Simulation summary

## gas-phase reaction SiHCl3 → SiCl3 + H
a collision-limit estimate on r2SCAN-D4//PBE0-D3(BJ) with Lindemann falloff results
remark: not checked against measurements
upper bound on the rate constant as log10(k/s⁻¹), 300 °C, 100 Pa N2: -17.6

## gas-phase reaction Si3H8 → Si2H6 + SiH2
transition-state theory on ωB97M(2)//ωB97M-V with Lindemann falloff results
remark: the same calculation in ωB97M-V missed its lab check on main-group rates; the saddle lies below the separated products
upper bound on the rate constant as log10(k/s⁻¹), 300 °C, 100 Pa N2: -3.5

## gas-phase reaction Nb((CH3)3CN)(N(CH3)2)3 → Nb((CH3)3CN)(CH3NCH2)(N(CH3)2) + HN(CH3)2
transition-state theory on r2SCAN-D4//PBE0-D3(BJ) with Lindemann falloff results
remark: the same calculation in ωB97M-V missed its lab check on main-group rates; the saddle lies below the separated products
upper bound on the rate constant as log10(k/s⁻¹), 300 °C, 100 Pa N2: -2.1

## gas-phase reaction SiH3OCH(CH2N(CH3)2)(CH3) → CH3N(CH2)CH3 + SiH3OCHCH3
a collision-limit estimate on CCSD(T)//PBE0-D3(BJ) with Lindemann falloff results
remark: not checked against measurements
upper bound on the rate constant as log10(k/s⁻¹), 300 °C, 100 Pa N2: -9.0

## gas-phase reaction MoOF3 → MoOF2 + F
a collision-limit estimate on CCSD(T)//PBE0-D3(BJ) with Lindemann falloff results
remark: not checked against measurements
upper bound on the rate constant as log10(k/s⁻¹), 300 °C, 100 Pa N2: -23.9

## the gas-phase reaction Ir(MeCp)(cod) → Ir(MeCp) + cod, cod: 1,5-cyclooctadiene
a collision-limit estimate on CCSD(T)//PBE0-D3(BJ) with Lindemann falloff results
remark: not checked against measurements; the products need a change of spin
upper bound on the rate constant as log10(k/s⁻¹), 300 °C, 100 Pa N2: -24.7

## gas-phase reaction Ni(Me-amd)2 → Ni(Me-amd) + Me-amd, Me-amd: N,N'-dimethylacetamidinate
a collision-limit estimate on ωB97M-V//PBE0-D3(BJ) with Lindemann falloff results
remark: not checked against measurements; unsure, as CCSD(T) disagrees
upper bound on the rate constant as log10(k/s⁻¹), 300 °C, 100 Pa N2: -10.5

## gas-phase reaction cyclo[C(CH2CH3)CH2CH2CH2CH2CH] → cyclo[C(CH2CH3)CH2CH2CH2CHCH] + H
a collision-limit estimate on ωB97M(2)//PBE0-D3(BJ) with Lindemann falloff results
remark: not checked against measurements
upper bound on the rate constant as log10(k/s⁻¹), 300 °C, 100 Pa N2: -15.0